First-principles data

Q: What does r2SCAN with HSE06 band edges give for a substitutional As impurity at the Zn site in MgZn3Se4 in P-43m (chemically ordered alloy, elemental reservoirs (Δμi = 0 for all species)) (remark: not checked against measurements)?
A: The defect formation energy E^f for a mid-gap Fermi level is 2.87 eV and the ground-state defect charge for EF − EV = Eg/2 is 1 e.

Task: estimate the rev-vdW-DF2 with HSE06 band edges result for a substitutional Cr impurity at the Al site in InAl3P4 in P-43m (chemically ordered alloy, elemental reservoirs (Δμi = 0 for all species)) (remark: not checked against measurements).
Answer: defect formation energy E^f for a mid-gap Fermi level 2.08 eV and ground-state defect charge for EF − EV = Eg/2 0.00 e

Task: estimate the HSE06 result for Pd on Sr's site in cubic SrTiO3 in Pm-3m (with the pure elements as reservoirs) (remark: a hybrid suits this metal reservoir poorly; not checked against measurements).
Answer: defect formation energy E^f for a mid-gap Fermi level 6.85 eV, ground-state defect charge for EF − EV = Eg/2 0.00 e, energy of formation for net charge +2 with the electron chemical potential at the VBM 4.79 eV, energy of formation for net charge +1 with the electron chemical potential at the VBM 5.74 eV, energy of formation for net charge 0 with the electron chemical potential at the VBM 6.85 eV and energy of formation for net charge -1 with the electron chemical potential at the VBM 9.59 eV

Task: estimate the r2SCAN with HSE06 band edges result for a substitutional Zr impurity at the Mg site in MgAl2O4 spinel in Fd-3m (Δμi = 0 for all elements, relative to the elemental phases) (remark: not checked against measurements).
Answer: defect formation energy E^f for a mid-gap Fermi level 0.17 eV and ground-state defect charge for EF − EV = Eg/2 2 e

Q: What does rev-vdW-DF2 with HSE06 band edges give for a substitutional Ce impurity at the Al site in rhombohedral LaAlO3 (Δμi = 0 for all elements, relative to the elemental phases) (remark: not converged with the cell's size; not checked against measurements)?
A: The defect formation energy E^f for a mid-gap Fermi level is 2.89 eV and the ground-state defect charge for EF − EV = Eg/2 is 1 e.

Task: estimate the rev-vdW-DF2 with HSE06 band edges result for C on Mg's site in rutile MgF2 in P42/mnm (with the pure elements as reservoirs) (remark: not checked against measurements).
Answer: defect formation energy E^f for a mid-gap Fermi level 12.61 eV and ground-state defect charge for EF − EV = Eg/2 0.00 e

Q: What does rev-vdW-DF2 with HSE06 band edges give for a substitutional C impurity at the Ga site in GaAl3P4 in P-43m (chemically ordered alloy, elemental reservoirs (Δμi = 0 for all species)) (remark: not checked against measurements)?
A: The defect formation energy E^f for a mid-gap Fermi level is 4.04 eV and the ground-state defect charge for EF − EV = Eg/2 is 1 e.

Task: estimate the r2SCAN+rVV10 with HSE06 band edges result for an interstitial Mn atom in rock-salt PbSe in Fm-3m (Δμi = 0 for all elements, relative to the elemental phases) (remark: a lower state may be missing; not checked against measurements).
Answer: defect formation energy E^f for a mid-gap Fermi level 0.06 eV and ground-state defect charge for EF − EV = Eg/2 2 e

Q: What does HSE06 give for an interstitial B atom in zinc-blende CdTe (Δμi = 0 for all elements, relative to the elemental phases) (remark: a lower state may be missing; not checked against measurements)?
A: The defect formation energy E^f for a mid-gap Fermi level is 3.73 eV, the ground-state defect charge for EF − EV = Eg/2 is 1 e, the energy of formation for net charge +3 with the electron chemical potential at the VBM is 2.10 eV and the energy of formation for net charge +1 with the electron chemical potential at the VBM is 2.95 eV.

Q: What does HSE06 give for a substitutional Sr impurity at the Cd site in cubic CdS in F-43m (Δμi = 0 for all elements, relative to the elemental phases) (remark: not checked against measurements)?
A: The defect formation energy E^f for a mid-gap Fermi level is -2.18 eV, the ground-state defect charge for EF − EV = Eg/2 is 0.00 e and the energy of formation for net charge 0 with the electron chemical potential at the VBM is -2.18 eV.

Q: What does r2SCAN with HSE06 band edges give for a substitutional P impurity at the As site in Al8SbAs7 in F-43m (ordered alloy, site 24g, 4 × Al at ⟨d⟩ = 2.47 Å, μi = μi(elemental) for every species) (remark: not checked against measurements)?
A: The defect formation energy E^f for a mid-gap Fermi level is -0.16 eV and the ground-state defect charge for EF − EV = Eg/2 is 0.00 e.

Q: What does r2SCAN with HSE06 band edges give for an interstitial Li atom in InAlP2 in P-4m2 (Δμi = 0 for all elements, relative to the elemental phases) (remark: a lower state may be missing; not checked against measurements)?
A: The defect formation energy E^f for a mid-gap Fermi level is -0.54 eV and the ground-state defect charge for EF − EV = Eg/2 is 1 e.

Task: estimate the r2SCAN+rVV10 with HSE06 band edges result for a substitutional K impurity at the Sb site in alpha-Sb2Te3 (Δμi = 0 for all elements, relative to the elemental phases) (remark: an unsure finite-size correction; not checked against measurements).
Answer: defect formation energy E^f for a mid-gap Fermi level -1.58 eV and ground-state defect charge for EF − EV = Eg/2 -2 e

Task: estimate the rev-vdW-DF2 with HSE06 band edges result for Ca on Al's site in YAG (Y3Al5O12) in Ia-3d (on the 16a site with 6 O neighbours at a mean 1.92 Å, with the pure elements as reservoirs) (remark: not converged with the cell's size; not checked against measurements).
Answer: defect formation energy E^f for a mid-gap Fermi level 2.08 eV and ground-state defect charge for EF − EV = Eg/2 -1 e

Task: estimate the r2SCAN with HSE06 band edges result for interstitial Pt in GeSi3 in P-4m2 (an ordered alloy, with the pure elements as reservoirs) (remark: a lower state may be missing; not checked against measurements).
Answer: defect formation energy E^f for a mid-gap Fermi level 1.23 eV and ground-state defect charge for EF − EV = Eg/2 0.00 e

Task: estimate the r2SCAN with HSE06 band edges result for Ge on S's site in Zn4SeS3 in P-43m (an ordered alloy, with the pure elements as reservoirs) (remark: not checked against measurements).
Answer: defect formation energy E^f for a mid-gap Fermi level 4.24 eV and ground-state defect charge for EF − EV = Eg/2 0.00 e

Task: estimate the rev-vdW-DF2 with HSE06 band edges result for Ca on W's site in WO3 in P21/c (with the pure elements as reservoirs) (remark: not checked against measurements).
Answer: defect formation energy E^f for a mid-gap Fermi level 5.55 eV and ground-state defect charge for EF − EV = Eg/2 -2 e

Q: What does rev-vdW-DF2 with HSE06 band edges give for an interstitial O atom in Al4Sb3As in P-43m (chemically ordered alloy, elemental reservoirs (Δμi = 0 for all species)) (remark: a lower state may be missing; not checked against measurements)?
A: The defect formation energy E^f for a mid-gap Fermi level is -2.34 eV and the ground-state defect charge for EF − EV = Eg/2 is -2 e.

Task: estimate the HSE06 result for Ni on Al's site in Al7BN8 in Cm (an ordered alloy, on the 4b site with 4 N neighbours at a mean 1.90 Å, with the pure elements as reservoirs) (remark: a hybrid suits this metal reservoir poorly; not checked against measurements).
Answer: defect formation energy E^f for a mid-gap Fermi level 3.70 eV, ground-state defect charge for EF − EV = Eg/2 -1 e, energy of formation for net charge +3 with the electron chemical potential at the VBM 2.07 eV, energy of formation for net charge +2 with the electron chemical potential at the VBM 2.33 eV, energy of formation for net charge 0 with the electron chemical potential at the VBM 4.39 eV and energy of formation for net charge -1 with the electron chemical potential at the VBM 6.22 eV

Q: What does HSE06 give for a substitutional Pt impurity at the Al site in GaAlSb2 in P-4m2 (chemically ordered alloy, elemental reservoirs (Δμi = 0 for all species)) (remark: a hybrid suits this metal reservoir poorly; not checked against measurements)?
A: The defect formation energy E^f for a mid-gap Fermi level is 1.29 eV, the ground-state defect charge for EF − EV = Eg/2 is -1 e, the energy of formation for net charge +1 with the electron chemical potential at the VBM is 1.18 eV, the energy of formation for net charge 0 with the electron chemical potential at the VBM is 1.40 eV, the energy of formation for net charge -1 with the electron chemical potential at the VBM is 1.84 eV and the energy of formation for net charge -2 with the electron chemical potential at the VBM is 2.78 eV.

Q: What does HSE06 give for a substitutional Ag impurity at the Si site in Si2CN4 in Aea2 (Δμi = 0 for all elements, relative to the elemental phases) (remark: not checked against measurements)?
A: The defect formation energy E^f for a mid-gap Fermi level is 7.84 eV, the ground-state defect charge for EF − EV = Eg/2 is -2 e, the energy of formation for net charge +2 with the electron chemical potential at the VBM is 7.07 eV, the energy of formation for net charge +1 with the electron chemical potential at the VBM is 7.79 eV, the energy of formation for net charge -1 with the electron chemical potential at the VBM is 11.48 eV and the energy of formation for net charge -2 with the electron chemical potential at the VBM is 13.62 eV.

Task: estimate the HSE06 result for a substitutional Ce impurity at the Ga site in Ga3AlP4 in P-43m (chemically ordered alloy, elemental reservoirs (Δμi = 0 for all species)) (remark: a hybrid suits this metal reservoir poorly; not checked against measurements).
Answer: defect formation energy E^f for a mid-gap Fermi level -0.25 eV, ground-state defect charge for EF − EV = Eg/2 0.00 e and energy of formation for net charge 0 with the electron chemical potential at the VBM -0.25 eV

Task: estimate the HSE06 result for an interstitial Li atom in orthorhombic GeSe (Δμi = 0 for all elements, relative to the elemental phases) (remark: a lower state may be missing; not checked against measurements).
Answer: defect formation energy E^f for a mid-gap Fermi level -0.75 eV, ground-state defect charge for EF − EV = Eg/2 1 e and energy of formation for net charge +1 with the electron chemical potential at the VBM -1.43 eV

Task: estimate the rev-vdW-DF2 with HSE06 band edges result for a substitutional Ce impurity at the Mo site in 2H-MoSe2 in P6_3/mmc (Δμi = 0 for all elements, relative to the elemental phases) (remark: not checked against measurements).
Answer: defect formation energy E^f for a mid-gap Fermi level 0.01 eV and ground-state defect charge for EF − EV = Eg/2 -2 e